PdVO3 (P-1) by Boltzmann equation in r2SCAN+U => share of the lattice thermal conductivity that is tunnelling between modes in r2SCAN+U at 300 K 2.96 %, mean width of the phonons, as a share of their frequency, in r2SCAN+U at 300 K 2.2 %
PtVO3 (P-1) by Boltzmann equation in r2SCAN+U => share of the lattice thermal conductivity that is tunnelling between modes in r2SCAN+U at 300 K 2.93 %, mean width of the phonons, as a share of their frequency, in r2SCAN+U at 300 K 2.5 %
monoclinic wolframite-type copper tungstate (P2/c) by Boltzmann equation in r2SCAN+U => share of the lattice thermal conductivity that is tunnelling between modes in r2SCAN+U at 300 K 4.85 %, mean width of the phonons, as a share of their frequency, in r2SCAN+U at 300 K 1.8 %